First-principles data

rev-vdW-DF2 gives O-precovered Mo(110) (11.4 O per nm²) with adsorbed Mo(CO)2 (surface cell area 1.75 nm²) (remark: the layer has a lower arrangement that the search missed) a shortest bond from adsorbate Mo to surface Mo of 2.57 Å, a shortest bond from adsorbate C to surface Mo of 2.55 Å, a shortest bond from adsorbate O to surface Mo of 2.35 Å, a longest Mo-C bond length within the adsorbate of 2.02 Å and a longest C-O bond length within the adsorbate of 1.22 Å.